Computed values

HSE06 on r2SCAN geometries predicts that a Zn atom (bonded to 4 O; 2.64 Å from the defect) at an O vacancy holding one H (charge -1; as H on metal; the missing O was bonded to 2 In and 1 Ga; nearest metals Ga at 1.5 Å, In at 1.8 Å, In at 2.3 Å, Zn at 3.1 Å and Zn at 3.2 Å) in melt-quenched amorphous InGaZnO4 (quench rate 3 K/ps) (remark: such values missed their lab check; a learned potential made the glass; it may ionize in a larger cell; metals trap two of the electrons, and in HSE06 such forms are almost never as stable as charge +1) has a quadrupole coupling C_Q of ⁶⁷Zn of -22.0 MHz.